Computed values

Calculations on CaAg₂Ge₂ (space group Fmmm) with r²SCAN yield a lattice parameter a of 6.103 Å, a unit-cell parameter b of 6.110 Å, a lattice parameter c of 10.92 Å, a theoretical density of 6.543 g/cc, a mean distance to the closest neighbouring atom of 2.673 Å and an average distance between Ag and its 4 nearest neighbours of 2.647 Å. Calculations on MnAlSn (space group I4mm) with GGA-PBEsol yield a lattice parameter a of 3.230 Å, a lattice parameter c of 8.666 Å, a theoretical density of 7.369 g/cc and a mean distance to the closest neighbouring atom of 2.599 Å. Calculations on SnSiGe₂ (space group P3m1) (at 1.5 GPa) with r²SCAN yield a lattice parameter a of 4.077 Å, a lattice parameter c of 6.774 Å, a theoretical density of 4.973 g/cc, a mean distance to the closest neighbouring atom of 2.481 Å, a minimum first-shell coordination distance d_min of Ge of 2.450 Å and a largest Ge–ligand distance in the first coordination shell of 2.558 Å. With r²SCAN, we obtain for Sc₂GeS (space group R-3m) a lattice parameter a of 3.780 Å, a lattice parameter c of 18.88 Å, a theoretical density of 4.148 g/cc and a mean distance to the closest neighbouring atom of 2.690 Å. Calculations on Ta₂NbRu (space group P4/mmm) with r²SCAN yield a lattice parameter a of 4.557 Å, a lattice parameter c of 3.205 Å, a theoretical density of 13.87 g/cc, a mean distance to the closest neighbouring atom of 2.786 Å and an average distance between Ta and its 8 nearest neighbours of 2.786 Å. Calculations on wurtzite BeO (space group P63mc) (+1.2% uniaxial strain along [1-100]) with r²SCAN yield a lattice parameter a of 2.717 Å, a lattice parameter c of 4.369 Å, a theoretical density of 2.997 g/cc, a mean distance to the closest neighbouring atom of 1.648 Å, a minimum first-shell coordination distance d_min of O of 1.648 Å and a largest O–ligand distance in the first coordination shell of 1.656 Å. Experiment gives unstrained BeO (wurtzite, P63mc) a = 2.698, c = 4.376 Å and a density of 3.01 g/cm³ (X-ray density). With r²SCAN, we obtain for Nb₃MoAl₂C₂ (space group P3m1) a lattice parameter a of 3.088 Å, a lattice parameter c of 13.77 Å, a theoretical density of 6.612 g/cc and a mean distance to the closest neighbouring atom of 2.325 Å. Calculations on hexagonal Pd2Ge (space group P-62m) (-2% biaxial strain in the (0001) plane) with r²SCAN yield a lattice parameter a of 6.541 Å, a lattice parameter c of 3.629 Å, a theoretical density of 10.58 g/cc, a mean distance to the closest neighbouring atom of 2.500 Å, a minimum first-shell coordination distance d_min of Pd of 2.443 Å and a largest Pd–ligand distance in the first coordination shell of 2.919 Å. As measured, unstrained Pd2Ge (Fe2P type, P-62m) has a = 6.712, c = 3.408 Å and a density of 10.69 g/cm³ (X-ray density).